| compound | symmetry | method | bulk modulus [GPa] |
|---|---|---|---|
| orthorhombic PtTa5 | Cmmm | EAM (force field) | 189 |